First-principles data

## As5P, isolated sheet, under an in-plane biaxial strain of +0.75%
DFT (PBEsol) results
hole mass (harmonic mean over directions): 0.106 m_e
energy relative to the unstrained cell: 1.046 meV/atom
mean in-plane stress, positive in tension: 0.576 N/m